- TiPtAl5 [P4/mmm]: vdW-DF-cx electronic DOS in a window of about ±0.4 eV centered on the Fermi energy 0.488 states/eV per atom
- Hg2MgS4Zn [P3m1], copper atom occupying a mercury lattice site (site 2 of 2), 1-in-8 replacement: r²SCAN (remark: doubtful: the moment doesn't fit the electron count, so bands are partly filled on this k-mesh) theoretical maximum bandgap in the neighbourhood of the Fermi energy 0.735 eV, theoretical energy gap between occupied and unoccupied states 0.000 eV
- Ge6S3SeTe2 [Pm], neutral selenium monovacancy, 48-atom simulation cell, with respect to the elemental phases: r²SCAN (remark: doubtful: it includes the strain energy of another functional's geometry) defect formation energy 2.0 eV
- Cs3KAu4 [Im-3m]: GGA-PBEsol volume 35 A^3/atom